DFT results

According to PBEsol, Ti5Sb(010) surface (Cmmm, orthorhombic) (19.5 Å film) has an E_surf of 2.25 J/m².
According to PBEsol, InZnF6(11-20) surface (R-3, rhombohedral) (10.5 Å film) has an E_surf of 0.47 J/m².
According to HSE06, the (010) surface of Cd3HgSeTe3 (Cm) (4.5 Å film) has an E_surf of 0.16 J/m².
According to HSE12s, the (11-20) surface of SrPt2Si (P6222) (7.2 Å film) (remark: doubtful: it includes the strain energy of another functional's geometry) has an E_surf of 1.39 J/m².
At the HSE06 level, Hf3PTe3(010) surface (P2_1/m, monoclinic) (3.8 Å film) (remark: doubtful: it includes the strain energy of another functional's geometry) shows an E_surf of 0.83 J/m².
At the MACE-MPA-0 (machine-learned potential) level, the (100) surface of Mn2Fe (C2/m) (4.3 Å film) shows an E_surf of 2.53 J/m².
At the r²SCAN level, IrSc2Mg(110) surface (Fm-3m, cubic) (4.7 Å film) shows an E_surf of 1.23 J/m².
According to HSE06, the (010) surface of UWC2 (Pnma) (8.0 Å film) (remark: doubtful: it includes the strain energy of another functional's geometry) has an E_surf of 3.17 J/m².
At the r²SCAN level, Rh6Mg2C(111) surface (Fm-3m, cubic) (13.6 Å film) shows an E_surf of 1.99 J/m².
At the r²SCAN level, C14 LuMg2(10-10) surface (P6_3/mmc, hexagonal) (10.2 Å film) shows an E_surf of 1.00 J/m².
According to LDA, Cd2Rb2OSe2(010) surface (C2/m, monoclinic) (10.6 Å film) (remark: doubtful: it includes the strain energy of another functional's geometry) has an E_surf of 0.48 J/m².
According to PET-OMAD-S (machine-learned potential), Ga5MoSc2(100) surface (I4mm, tetragonal) (15.3 Å film) has an E_surf of 1.40 J/m².
According to PBEsol, Ru3TaGe2(101) surface (P4/mmm, tetragonal) (11.4 Å film) has an E_surf of 2.22 J/m².
At the WC level, ordered MgSe0.8Te0.2(100) surface (I-4m2, tetragonal) (4.3 Å film) (remark: doubtful: it includes the strain energy of another functional's geometry) shows an E_surf of 0.46 J/m².
At the r2SCAN+SOC level, the (010) surface of La2WN4 (Fddd) (13.3 Å film) (remark: doubtful: it includes the strain energy of another functional's geometry) shows an E_surf of 1.39 J/m².
At the rSCAN level, the (10-10) surface of PbSnSSe (R-3m) (3.6 Å film) (remark: doubtful: it includes the strain energy of another functional's geometry) shows an E_surf of 0.40 J/m².
At the HISS level, Bi2SbTe(10-10) surface (R-3m, rhombohedral) (8.0 Å film) (remark: doubtful: it includes the strain energy of another functional's geometry) shows an E_surf of 0.27 J/m².
At the HSEsol level, ordered InAs0.5Sb0.5(100) surface (C2/m, monoclinic) (13.5 Å film) (remark: doubtful: it includes the strain energy of another functional's geometry) shows an E_surf of 0.66 J/m².
At the r2SCAN+SOC level, Sn4Ir4In2Ca(001) surface (I-42m, tetragonal) (4.8 Å film) (remark: doubtful: it includes the strain energy of another functional's geometry) shows an E_surf of 1.42 J/m².
At the PBEsol level, SnRh6Mg5(010) surface (Cmmm, orthorhombic) (6.6 Å film) shows an E_surf of 1.81 J/m².
At the HSE06 level, Sn2Au3Sb2(110) surface (C2/m, monoclinic) (4.0 Å film) (remark: doubtful: it includes the strain energy of another functional's geometry) shows an E_surf of 0.44 J/m².
At the BEEF-vdW level, CoRuTi2Si2(100) surface (Pmn2_1, orthorhombic) (3.8 Å film) (remark: doubtful: it includes the strain energy of another functional's geometry) shows an E_surf of 2.34 J/m².
At the PBEsol+D3(BJ) level, Cd3S2Te(100) surface (Imm2, orthorhombic) (4.3 Å film) (remark: doubtful: it includes the strain energy of another functional's geometry) shows an E_surf of 0.55 J/m².
At the r2SCAN+rVV10 level, the (010) surface of SnGe4Te5 (Cm) (8.4 Å film) (remark: doubtful: it includes the strain energy of another functional's geometry) shows an E_surf of 0.37 J/m².
According to PBEsol, VCaB4(11-20) surface (P6/mmm, hexagonal) (9.1 Å film) has an E_surf of 2.28 J/m².
At the PBEsol level, B2PSb(11-20) surface (R3m, rhombohedral) (5.2 Å film) shows an E_surf of 1.31 J/m².
At the MACE-MPA-0 (machine-learned potential) level, YSO(110) surface (Cmce, orthorhombic) (10.2 Å film) shows an E_surf of 0.95 J/m².
At the LDA level, AlCoTi(110) surface (Cmcm, orthorhombic) (10.9 Å film) (remark: doubtful: it includes the strain energy of another functional's geometry) shows an E_surf of 2.68 J/m².
According to HSE06, VHfO4(100) surface (Pmmm, orthorhombic) (7.7 Å film) (remark: doubtful: it includes the strain energy of another functional's geometry) has an E_surf of 1.66 J/m².
According to r²SCAN, CuNiSb2(10-10) surface (P-3m1, trigonal) (10.5 Å film) has an E_surf of 0.73 J/m².
According to PBEsol, MoW2Ge3Si3(110) surface (I4mm, tetragonal) (4.6 Å film) has an E_surf of 2.10 J/m².
According to HSE06, ordered Mg0.6Hg0.4Se(100) surface (I-4m2, tetragonal) (8.5 Å film) has an E_surf of 0.33 J/m².